When solid Dy(hfac)3(C4H6N2)2 (C4H6N2 has SMILES Cn1ccnc1) (ordered model of a disordered molecular solid, C2/c symmetry, primitive-cell Z = 2) is calculated with rev-vdW-DF2 (remark: this method missed its lab check on differences between like compounds; probably too high, as the crystal has no thermal expansion or disorder; the volume may be wrong, to judge by measurements; a very soft mode may overstate the entropy and pressure), the ΔS_sub(298 K, 1 bar) is 343 J/(mol K). When solid Ni(tmeda)(acac)2 (molecular crystal, space group Pc, 2 formula units per primitive cell) is calculated with rev-vdW-DF2 (remark: this method missed its lab check on differences between like compounds; probably too high, as the crystal has no thermal expansion or disorder), the ΔS_sub(298 K, 1 bar) is 256 J/(mol K). We ran rev-vdW-DF2 on the sublimation 1/2 Ti2(C8H14NO2)2(OiPr)6(s) → TiC17H35NO5(g) (C8H14NO2 has SMILES COCCN=C(C)C=C(C)[O-]) (molecular crystal, space group P-1, 1 formula unit per primitive cell, hypothetical packing copied from the Zr analogue) (remark: this method missed its lab check on differences between like compounds; probably too high, as the crystal has no thermal expansion or disorder; a very soft mode may overstate the entropy and pressure) and found that its ΔS_sub(298 K, 1 bar) is 342 J/(mol K). We ran rev-vdW-DF2 on solid Pd(C8H8F6NO2)2 (C8H8F6NO2 has SMILES COCCN=C(C=C([O-])C(F)(F)F)C(F)(F)F) (ordered model of a disordered molecular solid, P-1 symmetry, primitive-cell Z = 2) (remark: this method missed its lab check on differences between like compounds; probably too high, as the crystal has no thermal expansion or disorder) and found that its ΔS_sub(298 K, 1 bar) is 268 J/(mol K).